According to r2SCAN+rVV10, PbCdHgSn₂S₅ [I4mm] (remark: doubtful: the cell and its end members may not have kept one structure) has a mixing energy relative to PbCd₂Sn₂S₅ and PbHg₂Sn₂S₅ in the I4/mmm structure of -4.615 meV/atom.